DFT results

At the r2SCAN level, the Σ75 (7-51)[11-2] symmetric tilt grain boundary in fcc Au (remark: may include another fault beside the boundary; a lower structure may exist; may depend on the cell's size; the boundary is a wide layer) shows a shortest Au–Au interatomic distance of 2.76 angstrom.